[r²SCAN] amorphous InGaZnO4, In atom (bonded to 5 O; 3.98 Å from the defect) at an O vacancy (charge +2; the missing O was bonded to 2 In and 1 Zn; nearest metals Zn at 2.0 Å, In at 2.1 Å, In at 2.3 Å, Zn at 2.7 Å and Zn at 3.1 Å) (remark: not checked against measurements; a learned potential made the glass; without the cell's charged background, about 0.2 eV higher per unit of positive charge; with the core hole its sign may differ): initial-state In 1s binding-energy shift (relative to its element's mean in the defect-free film) = 0.33 eV, initial-state In 1s binding-energy shift (relative to the same atom without the defect) = 0.23 eV
[LDA] Pca2_1 HfO2:(La,Y) with 6.25% La and 6.25% Y on the cation sublattice and 3.12% charge-compensating V_O on the O sublattice, stress-free, one quasi-random Hf28La2Y2O62 cell, single domain, axis 1 the long one and 3 along the polarization as counted from fluorite (remark: not checked against measurements): piezoelectric constant d33 = -2.2 pm/V, piezoelectric constant d31 = 5.1 pm/V, piezoelectric constant d32 = -4.2 pm/V, piezoelectric constant d15 = 3.1 pm/V, piezoelectric constant d24 = 17.9 pm/V, piezoelectric constant d33,f of a clamped film (along c) = -2.02 pm/V
[DD-RSH-CAM] rhombohedral yttrium oxyfluoride [R-3m, No. 166], point defect P_O (remark: a further charge may be stable; this method missed its lab check): highest stable charge = 5 e, lowest stable charge = -1 e
[harmonic transition-state theory on optB88-vdW//rev-vdW-DF2] isomerization of the cyclic adsorbate cyclo[C(CH3)(NCH3)N(CH3)Si]* to ring-opened SiC(CH3)(NCH3)2* on Ru(10-11) (remark: the same calculation in rev-vdW-DF2 missed its lab check on barriers; a pose with a barely broken bond is lower; only an estimate, as no saddle converged; further bonds break past the saddle): log10 of the forward rate constant in s⁻¹ (200 °C) = -8.5, log10 of the forward rate constant in s⁻¹ (300 °C) = -4.6, log10 of the forward rate constant in s⁻¹ (400 °C) = -1.9
[r²SCAN on HSE06 geometries] quartz (silicon dioxide) [P3_221, No. 154], point defect Sb_Si, charge 0, spin 1/2, about C1 symmetry, nucleus: O with 1 Si at 1.63 Å and 1 Sb at 1.99 Å, 1.99 Å from the atom with the most spin (remark: the sign means little, as η is near 1): quadrupole coupling eQVzz/h of ¹⁷O = 4.60 MHz
[ωB97M-V//r²SCAN+rVV10] H2 on the chlorinated monoclinic HfO2 (-111) surface (Cl: 2.3 terminal, 6.9 bridging per nm²), coverage 0.76 per nm², intact (remark: not checked against measurements): adsorption energy (negative if bound) = -0.08 eV
[r²SCAN] silicon, Sb_Si–C_Si pair, charge -1, Cs but nearly C3v symmetry, local vibrational mode: the 2nd highest of 2: share of the mode's kinetic energy (on the defect's C) = 0.80, share of the mode's kinetic energy (on a Si 1.89 Å from the defect's C) = 0.11, share of the mode's kinetic energy (on a Si 1.88 Å from the defect's C, the higher in share of 2 such) = 0.04, share of the mode's kinetic energy (on a Si 1.88 Å from the defect's C, the lower in share of 2 such) = 0.04, angle of the motion from a ⟨111⟩ direction (for the defect's C) = 21 degrees
[r²SCAN+rVV10] β-Si3N4(0001) surface with 6.0 Cl atoms and 6.0 NH groups per nm², etch step (*N)2(*NH)SiCl + HF(g) + HF(g) → (*N)2(*NH)SiF + HCl(g) + HF(g) (HF replacing Cl, with a second HF as the proton's relay), 1.50 nm² cell: change in the cell's outward dipole (at the transition state, from the surface before the step) = 0.06 e Å, change in the cell's outward dipole (after the step, with any gaseous product gone, from the surface before the step) = 0.00 e Å